Computed values

formula & space group & system & theory & result \\
\hline
NbTa2N3 & #189 & ε_[0001] = +1%, uniaxial & DFT-PBEsol & a-axis lattice constant 5.176 Å; cell length c 5.851 Å; crystal density 12.15 g/cm3; ⟨d_NN⟩ 2.075 Å; smallest first-neighbour distance of tantalum 2.031 Å; d_max from Ta to its first coordination shell 2.157 Å \\
Ru2SrPbO6 & #225 & under 1.5 GPa & DFT-PBEsol & mean atomic volume 12.0 Å³ per atom \\